Computed values

When NiO12Pu3Rb2 (R-3m) is calculated with DFT-r2SCAN, the V/N is 16.6 Å³/atom.